DFT results

Ge(100)(2×1) with two Cl atoms per dimer (one on each Ge), etch step (*Ge)2(*GeCl)GeCl + H2O(g) + H2O(g) → (*Ge)2(*GeCl)Ge(OH) + HCl(g) + H2O(g) (H2O replacing Cl, with a second H2O as the proton's relay), 1.28 nm² cell; HSE06-D3(BJ)//r²SCAN+rVV10 with a CCSD(T) cluster correction (remark: not checked against measurements); co-adsorption energy of the two reactant molecules (negative if bound) -0.90 eV; reaction energy from separated reactants to separated products 0.55 eV; energy of reaction from infinitely separated reactants to surface-bound products prior to desorption -0.07 eV; product desorption energy (total for both gas molecules) 0.62 eV
gas-phase reaction HfCpCl3 + cyclo[OSiH2OSiH2] → Hf(OSiH2OSiH2(cyclo[CHCHCHCHCH]))Cl3, second reactant: a molecular model of a siloxane ring of two Si; surface modeled: silica; PW6B95-D3(BJ)//ωB97X-D3(BJ) (remark: not checked against measurements); enthalpy of activation at 298 K (singlet pathway, from separated reactants) 64.2 kJ mol⁻¹
polar orthorhombic (Pca21) HfO2 with Gd on 12.5% of the cation sites, Si on 6.25% of the cation sites and compensating vacancies on 3.12% of the O sites, stress-free, one quasi-random Hf26Gd4Si2O62 cell, single domain, axis 1 the long one and 3 along the polarization as counted from fluorite; r²SCAN+rVV10 (remark: not checked against measurements; the polar phase is strongly distorted); e31 piezoelectric coefficient -5.61 C/m2; e32 piezoelectric coefficient -4.20 C/m2; e15 piezoelectric coefficient -0.08 C/m2; e24 piezoelectric coefficient 0.60 C/m2
gaseous MoClBr3⁻, quartet, anion of: tribromochloromolybdenum; ωB97X-D3(BJ); lowest spin population on an individual bromine atom from Hirshfeld analysis 0.12; highest Hirshfeld spin population among the bromine atoms 0.14
gaseous Fe(C4H6)(CO)2⁺, doublet, cation of: (butadiene)dicarbonyliron; ωB97M-V//ωB97X-D3(BJ) (remark: a ground state's spin is unsure); electronic spin-state splitting E_quartet − E_doublet 0.02 eV
monoclinic hafnium oxide (space group P2_1/c, no. 14), interstitial boron, net spin 0 μB at charge -1 and 1 μB at charge -2; DD-r²SCAN (remark: a lower electronic state was found; one charge is never the lowest (negative U); the host also self-traps holes; such values missed their lab check); emission bandwidth at 0 K for hole capture by a center of charge -2 0.57 eV
reaction Mo(CH3C(CH2)(CH3)N)((CH3)3CN)(N(CH3)2)2* → Mo((CH3)3CN)(N(CH3)2)2* + CH3C(CH2)(CH3)N* on Si-terminated hexagonal MoSi2(10-11); optB88-vdW//rev-vdW-DF2 (remark: the same calculation in rev-vdW-DF2 missed its lab check; the saddle has no imaginary mode on a rigid slab; the barrier may be too low, as DFT didn't follow the whole path); activation energy from the adsorbed reactant 0.85 eV
reaction of SiH3-NHSiH3 (H-rich nitride or polysilazane model cluster) with HF2⁻ in water to break the Si–N bond, 3 further explicit waters, etchant at 1 mol/L, associative path; ωB97M-V/C-PCM//B3LYP-D4 (remark: this method missed its lab check; ωB97M-V's Si-N barriers are far below those from measured etch rates); Gibbs free energy barrier at 25 °C (largest rise from the reactants or any preceding minimum) 54.4 kJ mol⁻¹; log10 of the Eyring rate constant per bond (s⁻¹) at 25 °C and 1 M etchant 3.3